{"compound": "CuAg3Zn2Sn2S8", "space_group": "P1", "method": "PBEsol", "K0 [GPa]": 65}